Computed values

r²SCAN+rVV10 run on bare NiSi(010), in the setting Pnma, whose b is the shortest axis, reaction Mo(CO)6 → MoC5O5* + CO*, 1.13 nm² cell (remark: not checked against measurements; the slab has a lower form) finished: reaction energy (from the separated reactants to the adsorbed products) = -2.14 eV
optB88-vdW//r²SCAN+rVV10 run on clean (100) surface of TiN, reaction [C6H6N]* + Mo(MeCp)(CO)2(NO) → [C6H6N]Mo(MeCp)(CO)(NO)* + CO (Mo(MeCp)(CO)2(NO) = dicarbonyl(methylcyclopentadienyl)(nitrosyl)molybdenum) at a full inhibitor layer of aniline (bound by aniline → C6H6N* + ½ H2; 4.5 per nm²), less one molecule per cell,, 1.78 nm² of surface per supercell (remark: not checked against measurements) finished: reaction energy (from the separated reactants to the adsorbed products) = 0.65 eV, reaction energy (from the separated reactants to the separated products) = 0.81 eV
r²SCAN+rVV10 run on native-oxide model for ruthenium consisting of a disordered RuO2 layer on Ru(0001) with 3.8 OH per square nanometre, reaction O-H* + Ru(EtCp)2 → O-Ru(EtCp)* + EtCpH (Ru(EtCp)2 = bis(ethylcyclopentadienyl)ruthenium) at a full inhibitor layer of aniline (bound by aniline + OH* → C6H6N* + H2O; 3.8 per nm²), less one molecule per cell,, 1.57 nm² of surface per supercell (remark: not checked against measurements; one patch of a glass that a learned potential made) finished: reaction energy (from the separated reactants to the separated products) = 1.14 eV
optB88-vdW//r²SCAN+rVV10 run on (-111) facet of monoclinic HfO2 bearing 2.3 terminal and 2.3 bridging hydroxyl (OH) groups per square nanometer, reaction MoOCl4 → MoOCl3* + Cl*, 1.31 nm² of surface per supercell (remark: not checked against measurements; other bonds change too) finished: reaction energy (from the separated reactants to the adsorbed products) = -2.50 eV
optB88-vdW//r²SCAN+rVV10 run on bare Co(0001) slab, reaction Ru(chd)(CO)3 → C9H7O3Ru* + H* (by C-H scission; Ru(chd)(CO)3 = tricarbonyl(1,3-cyclohexadiene)ruthenium), 0.84 nm² of surface per supercell (remark: not checked against measurements) finished: reaction energy (from the separated reactants to the adsorbed products) = -2.24 eV
optB88-vdW//r²SCAN+rVV10 run on bare W(110) slab, reaction HfCp(NMe2)3 → Hf(C5H5)(NMe2)2* + NMe2* (HfCp(NMe2)3 = (cyclopentadienyl)tris(dimethylamido)hafnium) at a full inhibitor layer of (dimethylamino)dimethyl(octyl)silane (bound by SiMe2(nOct)(NMe2) → SiC11H26N* + CH3*; 1.3 per nm²), 1.48 nm² of surface per supercell (remark: not checked against measurements; the inhibitors move aside, over an unknown barrier) finished: reaction energy (from the separated reactants to the adsorbed products) = 0.46 eV
optB88-vdW//r²SCAN+rVV10 run on Si(100)-(2×1), with one H on each dimer atom, carrying the product of Mo(MeCp)(CO)2(NO) → Mo(MeCp)(CO)(NO)* + CO, reaction MoH(MeCp)(CO)(NO)* + H2 → MoH2(CO)(NO)* + MeCpH, 1.18 nm² cell (remark: not checked against measurements; other bonds change too) finished: reaction energy (from the separated reactants to the adsorbed products) = 1.27 eV, desorption energy of the gaseous product = 1.85 eV
rev-vdW-DF2//r²SCAN+rVV10 run on bare Ru(0001) slab, reaction C8H18O3P* + H2O → OctPO3H2 + OH* at a full inhibitor layer of octylphosphonic acid (bound by OctPO3H2 → PC8H18O3* + ½ H2; 5.7 per nm²), 1.57 nm² of surface per supercell (remark: r2SCAN+rVV10 missed its lab check on layers' densities and losses; other bonds change too) finished: reaction energy (from the separated reactants to the separated products) = 1.76 eV
r²SCAN+rVV10 run on bare Mo(110), reaction ZnEt2 → ZnEt* + Et* (ZnEt2 = diethylzinc) at a full inhibitor layer of butanethiol (bound by BuSH → C4H9S* + ½ H2; 5.9 per nm²), 1.54 nm² cell (remark: not checked against measurements; the inhibitors move aside, over an unknown barrier) finished: reaction energy (from the separated reactants to the adsorbed products) = 0.29 eV
r²SCAN+rVV10 run on bare Cu(110), reaction Ru(tmm)(CO)3 → Ru(CO)3* + tmm* (Ru(tmm)(CO)3 = tricarbonyl(trimethylenemethane)ruthenium) at a full inhibitor layer of (dimethylamino)trimethylsilane (bound by SiMe3(NMe2) → SiC5H14N* + ½ H2; 1.9 per nm²), 1.08 nm² cell (remark: not checked against measurements; a surface atom is drawn up, over an unknown barrier; the inhibitors move aside, over an unknown barrier) finished: reaction energy (from the separated reactants to the adsorbed products) = -0.72 eV
rev-vdW-DF2//r²SCAN+rVV10 run on H/Si0.5Ge0.5(100)-(2×1) (two H per dimer, one on each atom), reaction MoOCl4 → MoOCl3* + Cl* (opening one of the surface's Si-Ge bonds), 1.22 nm² of surface per supercell (remark: not checked against measurements; one random arrangement of the alloy; other bonds change too) finished: reaction energy (from the separated reactants to the adsorbed products) = -0.71 eV
optB88-vdW//r²SCAN+rVV10 run on amorphous MoO3 with 4.1 OH per nm² (a model of molybdenum's native oxide), carrying the product of O-H* + MoCl5 → O-MoCl4* + HCl (with that O pulled off the surface), reaction MoOCl4* + H2 → MoHCl4(OH)*, 1.46 nm² cell (remark: not checked against measurements; one patch of a glass that a learned potential made; the precursor's own reaction is doubtful) finished: reaction energy (from the separated reactants to the adsorbed products) = 0.97 eV
ωB97M-V//r²SCAN+rVV10 run on amorphous Ta2O5 with 4.7 OH per nm², carrying the product of Ru(chd)(CO)3 → Ru(chd)(CO)2* + CO, reaction Ru(chd)(CO)2* + H2 → Ru(chd)(CO)(H2)* + CO, 1.27 nm² cell (remark: not checked against measurements; one patch of a glass that a learned potential made; the precursor's own reaction is doubtful; the slab has a lower form) finished: reaction energy (from the separated reactants to the adsorbed products) = 0.74 eV, reaction energy (from the separated reactants to the separated products) = 1.10 eV, desorption energy of the gaseous product = 0.36 eV
rev-vdW-DF2//r²SCAN+rVV10 run on a-SiO2 with an OH site density of 4.1 sites/nm², reaction O-H* + SiH2I2 → O-SiHI2* + H2 at a full inhibitor layer of (dimethylamino)trimethylsilane (bound by SiMe3(NMe2) + H* → SiC3H9* + C2H7N; 2.8 per nm²), less one molecule per cell,, 1.45 nm² of surface per supercell (remark: not checked against measurements; one patch of a glass that a learned potential made; the slab has a lower form) finished: reaction energy (from the separated reactants to the adsorbed products) = -0.67 eV, reaction energy (from the separated reactants to the separated products) = -0.60 eV
r²SCAN+rVV10 run on β-Si3N4(0001) with 6.0 Si-H and 6.0 NH per nm², reaction Ru(dmbd)(CO)3 → Ru(dmbd)(CO)2* + CO (Ru(dmbd)(CO)3 = tricarbonyl(2,3-dimethylbutadiene)ruthenium), 1.50 nm² cell (remark: not checked against measurements) finished: reaction energy (from the separated reactants to the adsorbed products) = 1.35 eV, reaction energy (from the separated reactants to the separated products) = 1.51 eV, desorption energy of the gaseous product = 0.16 eV